According to dielectric-dependent range-separated hybrid r2SCAN, Rh on Mo's site in free-standing monolayer 2H-MoTe2 (remark: such values missed their lab check) has a transition level ε(+/0) measured from the VBM of 0.63 eV, a transition level ε(+/0) measured down from the CBM of 1.27 eV, an ε(+1/0) vs. vacuum of -4.77 eV, a transition level ε(0/-) measured from the VBM of 1.30 eV, a transition level ε(0/-) measured down from the CBM of 0.60 eV and an ε(0/-1) vs. vacuum of -4.10 eV.
At the r2SCAN on HSE06 geometries level, the C_Si–P_Si center in beta-silicon nitride (charge 0, spin 1/2, about C1 symmetry, nucleus: N with 1 C at 1.44 Å and 2 Si at 1.75 to 1.76 Å, 1.44 Å from the atom with the most spin) shows a ¹⁴N nuclear quadrupole coupling constant of -3.43 MHz and a local spin population from Voronoi analysis of 0.054 electrons.